First-principles data

Compound & Space group & Method & Incompressibility [GPa] \\
\hline
Cr3Ni3C & Fd-3m & r²SCAN & 169 \\